{"compound": "AgAlIn2", "space_group": "Amm2, orthorhombic", "method": "PBEsol", "electronic density of states near the Fermi level (within about 0.2 eV) [states/eV per atom]": 0.382, "average Fermi velocity [10⁵ m/s]": 10.97, "modulus of rigidity (Hill average) [GPa]": 14.48, "Hill-averaged Young's modulus [GPa]": 40.14, "free-carrier plasma energy averaged over all directions [eV]": 8.046, "(ρλ)_avg over directions [10⁻¹⁶ Ω m²]": 9.414}
{"compound": "Bi2Te3-type In2Te3", "method": "r2SCAN+D3(BJ)-ATM+SOC", "electronic density of states near the Fermi level (within about 0.2 eV) [states/eV per atom]": 0.253}
{"compound": "Sr2TiNbO6", "space_group": "I4/m", "system": "+1% uniaxial strain along [110]", "method": "HSEsol", "electronic density of states near the Fermi level (within about 0.2 eV) [states/eV per atom]": 0.189}
{"compound": "FePd2Cu", "space_group": "P4/mmm, tetragonal", "system": "-1.5% uniaxial strain parallel to [001]", "method": "PBEsol", "electronic density of states near the Fermi level (within about 0.2 eV) [states/eV per atom]": 0.684, "average Fermi velocity [10⁵ m/s]": 4.347, "spin polarization near the Fermi level [%]": -54.26, "maximum local spin moment [μ_B]": 3.023, "strain energy [meV atom⁻¹]": 0.722, "σ (uniaxial, tension positive) [GPa]": -0.991}
{"compound": "HfPd6Zn", "space_group": "P4/mmm, tetragonal", "system": "(001) in-plane biaxial strain of +1.5%", "method": "HISS", "electronic density of states near the Fermi level (within about 0.2 eV) [states/eV per atom]": 0.385, "strain energy [meV atom⁻¹]": 3.377, "mean in-plane normal stress in the tension-positive convention [GPa]": 2.482}
{"compound": "V3Cr", "space_group": "P4/mmm, tetragonal", "system": "using the Ta3Cr cell parameters", "method": "r²SCAN", "remark": "doubtful", "electronic density of states near the Fermi level (within about 0.2 eV) [states/eV per atom]": 1.158, "average Fermi velocity [10⁵ m/s]": 2.661, "spin polarization near the Fermi level [%]": -1.43, "maximum local spin moment [μ_B]": 2.838}
{"compound": "TiCr2SiC4", "space_group": "P3m1", "method": "PBEsol", "remark": "doubtful: the average over energy may be far from the value at the Fermi level itself, and can even change the other way", "electronic density of states near the Fermi level (within about 0.2 eV) [states/eV per atom]": 0.414}
{"compound": "ZrTi2Se6", "space_group": "P-3m1, trigonal", "system": "-1.2% uniaxial strain parallel to [1-100]", "method": "LAK", "electronic density of states near the Fermi level (within about 0.2 eV) [states/eV per atom]": 0.112}